First-principles data

| Compound | Space group | Case | Method | EA [eV] | experimental value |
|---|---|---|---|---|---|
| B-tantalum pentoxide | C2/c, no. 15 | (001) face, terminated by O over O, from the bulk band edges | r²SCAN | 4.59 | Ta2O5 (phase not stated): electron affinity = 3.2 eV |
| BaLaAgSe2S | Cmcm | (001) surface, ending in half a plane of BaAgS over Se, from the bulk band edges | HSE | 2.76 | - |
| Sr<sub>3</sub>Mn<sub>2</sub>O<sub>8</sub> | R-3m, no. 166 | (01-12) face, terminated by O over Sr, O and Mn, from the bulk band edges | r2SCAN+U | 3.03 | - |
| CuNiO2 | C2/m | (11-2) surface, ending in O over CuNi, from the bulk band edges | HSE | 2.54 | - |
| CuIn<sub>2</sub>PSe<sub>2</sub> | I-4m2, no. 119 | (100) face, terminated by CuIn<sub>2</sub>PSe<sub>2</sub> over CuIn<sub>2</sub>PSe<sub>2</sub>, from the bulk band edges | HSE | 4.51 | - |
| ZnTaO3 | P-1 | (010) surface, ending in Ta over half a plane of O and Zn, from the bulk band edges | r²SCAN | 4.60 | - |
| ordered Ba<sub>0.5</sub>Ca<sub>0.5</sub>O<sub>2</sub> | P-1, no. 2 | (001) face, terminated by O over Ba, from the bulk band edges | r²SCAN | 1.54 | - |
| Rb2HgSnTe4 | I-42m, No. 121 | (100) facet, terminated by 2 Te, with Rb2HgSn beneath, from the bulk band edges | r2SCAN+rVV10 | 4.60 | - |